Calculated properties

We ran DFT-r2SCAN on Ti2NbGe6 (C222) and found that its permittivity at 633 nm (ε1) is 9.1 and its permittivity at 633 nm (ε2) is 28.
When Cu9Au2Ge (P4/mmm) is calculated with DFT-r2SCAN, the permittivity at 633 nm (ε1) is -11 and the permittivity at 633 nm (ε2) is 11.
When scandium monocarbide (ScC) (Pnma, No. 62) is calculated with DFT-r2SCAN, the permittivity at 633 nm (ε1) is 5.0 and the permittivity at 633 nm (ε2) is 7.0.
We ran DFT-r2SCAN on Hf2Ru3Sn (P4/mmm) and found that its permittivity at 633 nm (ε1) is 11 and its permittivity at 633 nm (ε2) is 19.
When La2Pt3 (Fdd2) is calculated with DFT-r2SCAN, the permittivity at 633 nm (ε1) is 2.7 and the permittivity at 633 nm (ε2) is 20.
We ran DFT-r2SCAN on Sn$_{4}$Ni$_{2}$LaSr (Amm2, No. 38) and found that its permittivity at 633 nm (ε1) is 2.2 and its permittivity at 633 nm (ε2) is 15.
When Ga4As3N (P-43m) is calculated with DFT-r2SCAN, the permittivity at 633 nm (ε1) is 9.7 and the permittivity at 633 nm (ε2) is 3.0.
We ran DFT-r2SCAN on InAu$_{4}$Mg$_{2}$La (R$\bar{3}$m, No. 166) and found that its permittivity at 633 nm (ε1) is -7.0 and its permittivity at 633 nm (ε2) is 24.